DFT results

[PET-OMat-S (machine-learned potential)] PtGeSb2TeSe4 in Cm: ΔEf = -0.14 eV per atom
[MACE-MPA-0 (machine-learned potential)] trigonal Cd3O2S in P-3m1, No. 164: ΔEf = -0.87 eV per atom
[GGA-PBEsol] hexagonal NbP in P63/mmc, No. 194, wurtzite-type initial configuration: ΔEf = -0.59 eV per atom
[PET-MAD-S 1.6 (machine-learned potential)] monoclinic Sn4CuAu3 in P2/m, No. 10: ΔEf = -0.08 eV per atom